First-principles data

* C10H18Br2N4Te2Sn (#2): rVV10 calculated band gap 2.40 eV
* ordered TiSi1.25Ge0.75 (#8): optB88-vdW calculated band gap 0.00 eV
* Co-Pt-Ni compound CoPt2Ni8 (#12): LDA calculated band gap 0.00 eV
* RbPrO2 (R-3m): PBEsol+U+SOC calculated band gap 2.71 eV
* B5SbAs4 (#160): evGW0@PBEsol calculated band gap 1.21 eV
* magnesium silver fluoride (MgAg2F8) (#97), lattice fixed to that of MgCu2F8: HSE06 (remark: doubtful: two programs disagree under PBEsol) calculated band gap 3.16 eV
* Au-Ag compound Au8Ag3 (#12), ε_biax = -3% in the (001) plane: HSE06 calculated band gap 0.00 eV
* ScCl3 (P21/c), at 8 GPa: rev-vdW-DF2 calculated band gap 2.51 eV